{"compound": "PtSi₄", "space_group": "Ccce", "method": "SevenNet-l3i5 (machine-learned potential)", "remark": "without LO-TO splitting", "highest optical phonon frequency at Γ [1/cm]": 349}
{"compound": "Au₂Ag₃", "space_group": "Immm", "method": "EAM (force field)", "remark": "without LO-TO splitting", "highest optical phonon frequency at Γ [1/cm]": 158}
{"compound": "Pd4Ag2MgZn", "space_group": "P4/mmm", "method": "PET-MAD-S 1.6 (machine-learned potential)", "remark": "without LO-TO splitting", "highest optical phonon frequency at Γ [1/cm]": 301}
{"compound": "ZrNb2WC4", "space_group": "R3m", "method": "PET-OMAD-S (machine-learned potential)", "remark": "without LO-TO splitting", "highest optical phonon frequency at Γ [1/cm]": 681}
{"compound": "Zr₂ZnAl", "space_group": "P4/mmm", "method": "SOGGA", "remark": "without LO-TO splitting", "highest optical phonon frequency at Γ [1/cm]": 298}
{"compound": "NaYCl2Br2", "space_group": "R3m", "method": "PET-OMat-S (machine-learned potential)", "remark": "without LO-TO splitting", "highest optical phonon frequency at Γ [1/cm]": 235}
{"compound": "InGeSb", "space_group": "R3m", "method": "LDA", "remark": "without LO-TO splitting", "highest optical phonon frequency at Γ [1/cm]": 165}
{"compound": "Co4PtFe4", "space_group": "I4/mmm", "method": "MACE-MPA-0 (machine-learned potential)", "remark": "without LO-TO splitting", "highest optical phonon frequency at Γ [1/cm]": 239}